DFT results

According to transition-state theory on r²SCAN+rVV10, the reaction HfCp2Cl2 → HfC10H10Cl* + Cl* (HfCp2Cl2 = dichlorobis(cyclopentadienyl)hafnium) on amorphous HfO2 with 6.7 OH per nm² (1.19 nm² cell, gas at 10 Pa) (remark: this method missed its lab check on sticking probabilities; one patch of a glass that a learned potential made; the product can fall back, so it assumes a further step that takes 1 s; the saddle covers only part of the step; with estimated vibrations) has a log10 of the net rate per site in s⁻¹, ignoring competing reactions (150 °C) of -1.6, a log10 of the net rate per site in s⁻¹, ignoring competing reactions (250 °C) of -1.5, a log10 of the net rate per site in s⁻¹, ignoring competing reactions (350 °C) of -3.6 and a log10 of the net rate per site in s⁻¹, ignoring competing reactions (450 °C) of -5.1.
At the transition-state theory on r²SCAN+rVV10 level, the reaction Ta(NtBu)(NMe2)3 → Ta(NMe2)3* + NtBu* (Ta(NtBu)(NMe2)3 = (tert-butylimido)tris(dimethylamido)tantalum) on bare Ru(0001) slab (1.01 nm² periodic slab, gas held at 10 Pa) (remark: this method missed its lab check on sticking probabilities; crowded by its periodic images; the product can fall back, so it assumes a further step that takes 1 s; with estimated vibrations) shows a log10 of the net rate per site in s⁻¹, ignoring competing reactions (150 °C) of -1.0, a log10 of the net rate per site in s⁻¹, ignoring competing reactions (250 °C) of -0.6, a log10 of the net rate per site in s⁻¹, ignoring competing reactions (350 °C) of -0.3 and a log10 of the net rate per site in s⁻¹, ignoring competing reactions (450 °C) of -0.2.